Computed values

Hg$_{4}$S$_{2}$SeTe (I-42m) | LDA | heat of formation -0.29 eV per atom
ordered Sn$_{0.125}$Ge$_{0.125}$Si$_{0.75}$ (P1) | LDA (remark: doubtful: it includes the strain energy of another functional's geometry) | heat of formation 0.06 eV per atom
HfTa4C4P (I4/mmm) | PBEsol | heat of formation -0.53 eV per atom
Y$_{3}$CoAg$_{2}$ (P4/mmm) | AM05 (remark: doubtful: it includes the strain energy of another functional's geometry) | heat of formation -0.22 eV per atom
Au$_{2}$InBi$_{2}$ (P2$_{1}$/m) | r2SCAN (remark: doubtful: it includes the strain energy of another functional's geometry) | heat of formation -0.02 eV per atom
Nb$_{4}$Ir$_{3}$Rh (Pmmm) | r2SCAN | heat of formation -0.56 eV per atom
ScTiAg$_{4}$ (P4/mmm) | LDA (remark: doubtful: it includes the strain energy of another functional's geometry) | heat of formation -0.17 eV per atom
Hf$_{2}$C (P-3m1) | PET-MAD-S 1.6 (machine-learned potential) | heat of formation -0.77 eV per atom
MoAg (Pmma) | PBEsol | heat of formation 0.47 eV per atom
Y$_{2}$Co$_{2}$In (P4/mbm) | PET-OMat-S (machine-learned potential) | heat of formation -0.30 eV per atom
RbKMg$_{2}$BiSb (Aem2) | AM05 (remark: doubtful: it includes the strain energy of another functional's geometry) | heat of formation -0.55 eV per atom
Pt$_{4}$Si$_{5}$ (I4/mmm) | optPBE-vdW (remark: doubtful: it includes the strain energy of another functional's geometry) | heat of formation 0.09 eV per atom
HfSn$_{2}$Te$_{6}$, 2D slab | r2SCAN | heat of formation -0.37 eV per atom
Nb$_{3}$VO$_{8}$F$_{4}$ (Pmm2) | PBEsol | heat of formation -2.75 eV per atom
ordered GaAs$_{0.2}$Sb$_{0.8}$ (I-4) | LAK | heat of formation -0.32 eV per atom
Pb$_{3}$Zn$_{2}$S$_{4}$Se (R3m) | PET-OMat-S (machine-learned potential) (remark: doubtful: it relaxed to a cell whose proportions differ from the given one's by over 8%) | heat of formation -0.48 eV per atom
CdHg$_{3}$ZnTe$_{5}$ (R3m) | r2SCAN | heat of formation -0.33 eV per atom
W$_{2}$Ir$_{3}$Co$_{3}$ (P-6m2) | r2SCAN | heat of formation -0.17 eV per atom
WTaCo$_{3}$Ir (R3m) | RPA@PBEsol (remark: doubtful: it includes the strain energy of another functional's geometry) | heat of formation -0.08 eV per atom
Sn2GeZnSe4 (Pm) | HSE06 (remark: doubtful: it includes the strain energy of another functional's geometry) | heat of formation -0.42 eV per atom
Al9Tl3N2 (P-3m1) | HSE06 | heat of formation 0.16 eV per atom
A15 Cr$_{3}$Ge | AM05 | heat of formation -0.19 eV per atom
AlTaSe$_{4}$ (P2/m) | r2SCAN+D3(BJ) | heat of formation -0.84 eV per atom
MoFe$_{3}$B$_{4}$ (Pm) | PET-OMat-S (machine-learned potential) | heat of formation -0.35 eV per atom